{"compound": "SiO2 (amorphous)", "system": "one CH4 molecule, at one cell's lowest site, centred 3.01 Å from the nearest atom of the undisturbed glass, closest contact H to O 2.68 Å, at rest", "method": "r2SCAN+rVV10", "remark": "a learned potential made the glass", "harmonic wavenumber of the guest with the glass held still (7th highest mode) [cm-1]": 1320, "harmonic wavenumber of the guest with the glass held still (8th highest mode) [cm-1]": 1310, "harmonic wavenumber of the guest with the glass held still (9th highest mode) [cm-1]": 1300, "harmonic wavenumber of the guest with the glass held still (10th highest mode) [cm-1]": 230, "harmonic wavenumber of the guest with the glass held still (11th highest mode) [cm-1]": 180, "harmonic wavenumber of the guest with the glass held still (12th highest mode) [cm-1]": 160}
{"compound": "amorphous Nb2O5", "system": "one He atom, at one cell's lowest site, centred 3.05 Å from the nearest atom of the undisturbed glass, closest contact He to O 3.06 Å, at rest", "method": "r2SCAN+rVV10", "remark": "a learned potential made the glass", "harmonic wavenumber of the guest with the glass held still (highest mode) [cm-1]": 110, "harmonic wavenumber of the guest with the glass held still (2nd highest mode) [cm-1]": 80, "harmonic wavenumber of the guest with the glass held still (3rd highest mode) [cm-1]": 70}
{"compound": "borophosphosilicate glass (Si28B6P4O75, B:P:Si = 3:2:14)", "system": "one CO molecule, at one cell's lowest site, centred 3.03 Å from the nearest atom of the undisturbed glass, closest contact O to O 2.83 Å, at rest", "method": "r2SCAN+rVV10", "remark": "the glass is a bond-switching model", "harmonic wavenumber of the guest with the glass held still (highest mode) [cm-1]": 2190, "harmonic wavenumber of the guest with the glass held still (2nd highest mode) [cm-1]": 190, "harmonic wavenumber of the guest with the glass held still (3rd highest mode) [cm-1]": 140, "harmonic wavenumber of the guest with the glass held still (4th highest mode) [cm-1]": 120, "harmonic wavenumber of the guest with the glass held still (5th highest mode) [cm-1]": 100, "harmonic wavenumber of the guest with the glass held still (6th highest mode) [cm-1]": 90}
{"compound": "hydrogenated amorphous silicon carbonitride (SiCN:H) with 39% H (modelled as Si36N22C28H54)", "system": "one Cl2 molecule, at one cell's lowest site, centred 2.8 Å from the nearest atom of the undisturbed glass, closest contact Cl to N 2.21 Å, at rest", "method": "r2SCAN+rVV10", "remark": "the glass is a bond-switching model; for the intact gas, which may also react with the glass; the gas is partly an ion, which semilocal DFT favours", "harmonic wavenumber of the guest with the glass held still (highest mode) [cm-1]": 300, "harmonic wavenumber of the guest with the glass held still (2nd highest mode) [cm-1]": 190, "harmonic wavenumber of the guest with the glass held still (3rd highest mode) [cm-1]": 180, "harmonic wavenumber of the guest with the glass held still (4th highest mode) [cm-1]": 130, "harmonic wavenumber of the guest with the glass held still (5th highest mode) [cm-1]": 70, "harmonic wavenumber of the guest with the glass held still (6th highest mode) [cm-1]": 40}